{"compound": "C12H8BrCuN2", "space_group": "P-1", "method": "r2SCAN+rVV10", "energy above hull [meV/atom]": 307, "cohesive energy [eV/atom]": 5.18, "density [g/cm³]": 1.96}
{"compound": "TaAuAl₂", "space_group": "P4/mmm", "method": "r2SCAN", "mean interband ε2 from 800 to 2500 nm": 20}
{"compound": "Bi₃NiMn₂O₉", "space_group": "C2/c", "method": "r2SCAN+U", "net magnetic moment [μB/atom]": 0.60}
{"compound": "ScNi₃Ge₂", "space_group": "P6/mmm", "method": "r2SCAN", "site moments (Sc) [μB]": 0.08, "site moments (Ni) [μB]": 0.28}